[SevenNet-0 (machine-learned potential)] Nb8Ge [Fmmm], neutral Nb vacancy (next to 2 Ge and 12 Nb), 36-atom cell, Ge-rich: defect formation energy = 1.99 eV